[r²SCAN on HSE06 geometries] wurtzite AlN (space group P63mc), Zr on Al's site next to interstitial H, charge -1, spin 1/2, about Cs symmetry, nucleus: Al with 4 N at 1.85 to 1.91 Å, 3.06 Å from the atom with the most spin: e²qQ/h of ²⁷Al = 1.37 MHz, integrated spin magnetization in the atom's Voronoi volume = 0.015 electrons
[DD-PBE0 on HSE06 geometries] α-Al2O3 (space group R-3c, No. 167), tungsten interstitial (W_i), charge +2, spin 1, about S6 symmetry, nucleus: Al with 6 O at 1.81 to 2.00 Å, 2.89 Å from the atom with the most spin, mean of 6 alike: e²qQ/h of ²⁷Al = -2.83 MHz, integrated spin magnetization in the atom's Voronoi volume = 0.005 electrons